## Ca2SiO4 (100) (Pnma) deposited on SiO2 (01-11) (P3221)
r2SCAN+rVV10 results
work of separation: 1.29 J/m^2
shortest interfacial contact distance: 1.64 Å
interfacial dipole shift: -2.22 eV

## SrHg (110) (Pm-3m) deposited on SrF2 (110) (Fm-3m), lattice match 2
r2SCAN+rVV10 results
shortest interfacial contact distance: 2.46 Å
interfacial dipole shift: 2.17 eV

## bilayer with PtTe2 on top of Mo0.5W0.5Te2
HSE06 with r2SCAN's spin-orbit shift results
calculated Eg(Mo0.5W0.5Te2): 1.29 eV
calculated Eg(PtTe2): 0.646 eV

## AlGaN2 (110) (Pmc21) [wurtzite (10-10)] deposited on MoTe2 (0001) (P63/mmc), lattice match 2
r2SCAN+rVV10 results
work of separation: 0.492 J/m^2
shortest interfacial contact distance: 3.14 Å
interfacial dipole shift: 0.272 eV

## In0.1875Al0.125Ga0.6875As0.875Sb0.125–AlGaAs (Al fraction 0.25) heterointerface on GaAs(001)
HSE06+SOC results
conduction band offset of Al0.25Ga0.75As with respect to In0.1875Al0.125Ga0.6875As0.875Sb0.125: 0.248 eV
valence band offset of In0.1875Al0.125Ga0.6875As0.875Sb0.125 with respect to Al0.25Ga0.75As: 0.376 eV
calculated Eg(In0.1875Al0.125Ga0.6875As0.875Sb0.125): 1.00 eV
calculated Eg(Al0.25Ga0.75As): 1.62 eV

## Zr2Fe3Ga (P63/mmc)
r2SCAN results
cell volume per atom: 15.2 Å³ per atom

## VN (100) (Fm-3m) deposited on SrIn2P2 (0001) (P63/mmc)
r2SCAN+rVV10 results
shortest interfacial contact distance: 2.36 Å
interfacial dipole shift: -0.823 eV

## ZrTe5 (021) (Cmcm) deposited on InSb (110) (F-43m)
r2SCAN+rVV10 results
remark: this method failed a lab check: work of separation
work of separation: 0.322 J/m^2